Simulation summary

compound & system & method & a-axis lattice thermal conductivity [W/m-K] & LTC along the b-axis [W/m-K] & c-axis lattice thermal conductivity [W/m-K] \\
\hline
chalcopyrite CuBSe2 & temp. 300 K & r²SCAN & 6.9 & 6.9 & 8.0 \\